{"compound": "oxygen vacancy in amorphous In–Ga–Zn–O (In:Ga:Zn = 3:2:1)", "system": "174-atom sample no. 8", "method": "HSE06 (relaxed in HSE06)", "remark": "a learned potential made the glass; not checked against measurements; the RPA puts such levels lower in energy", "E_C − ε(+2/0) with each charge state at its lowest-energy site [eV]": 0.05}
{"compound": "vacant O site in amorphous Ga–Zn oxide (Ga:Zn = 5:1)", "system": "mean over samples", "method": "r2SCAN", "remark": "a learned potential made the glass; not checked against measurements; the RPA puts such levels lower in energy", "E_C − ε(+2/0) with each charge state at its lowest-energy site [eV]": 0.11}
{"compound": "chlorine-on-oxygen substitutional defect in InGaZnO₄ (amorphous, low density, 5.53 g/cm³)", "system": "at an O site originally bonded to Ga at 1.86 Å, Zn at 1.96 Å, In at 2.11 Å", "method": "HSE06 (relaxed in HSE06)", "remark": "a learned potential made the glass; not checked against measurements; one site in one model", "E_c − ε(+1/−1) [eV]": -0.21}
{"compound": "O-site N dopant in amorphous InGaZnO (In/Ga/Zn = 1/1/2)", "system": "at an O site originally bonded to Zn at 1.94 Å, Zn at 2.00 Å, In at 2.12 Å, Ga at 2.14 Å", "method": "DD-PBE0", "remark": "a learned potential made the glass; not checked against measurements, and a related check on crystals missed; one site in one model", "E_c − ε(+1/−1) [eV]": 1.76, "ε(+1/−1) − E_v [eV]": 1.79}
{"compound": "O-site N dopant in amorphous InGaZnO (In/Ga/Zn = 1/3/2)", "system": "at an O site originally bonded to Ga at 1.84 Å, Zn at 1.89 Å, In at 2.16 Å", "method": "HSE06", "remark": "a learned potential made the glass; not checked against measurements, and a related check on crystals missed; a single hole may be bound too weakly; one site in one model; may include the glass's own relaxation", "E_c − ε(+1/0) [eV]": 1.44, "E_c − ε(0/−1) [eV]": 0.76, "ε(+1/0) − E_v [eV]": 1.34, "ε(0/−1) − E_v [eV]": 2.03}
{"compound": "S adsorbed on free-standing single-layer h-BN", "method": "dielectric-dependent range-separated hybrid r2SCAN", "remark": "the conduction band edge is a weakly bound state; such values missed their lab check", "E_c − ε(+1/0) [eV]": 6.69, "E_c − ε(0/−1) [eV]": 2.90}
{"compound": "N on O's site in amorphous In-Zn oxide (In:Zn = 5:1)", "system": "at an O site originally bonded to In at 2.09 Å, In at 2.14 Å, In at 2.19 Å", "method": "HSE06", "remark": "a learned potential made the glass; not checked against measurements, and a related check on crystals missed; the RPA puts such levels lower in energy; one site in one model", "E_c − ε(+1/−1) [eV]": -0.17}
{"compound": "interstitial H in non-crystalline Ga-Zn oxide of metal ratio Ga:Zn = 2:1", "system": "168-atom sample no. 8", "method": "HSE06 (relaxed in HSE06)", "remark": "a learned potential made the glass; not checked against measurements; the RPA puts such levels lower in energy", "(+1/-1) CTL below the CBM (minimum-energy site for each charge, hydridic H only at -1) [eV]": -0.07, "E_C − ε(+1/-1) with each charge state at its lowest-energy site [eV]": -0.01}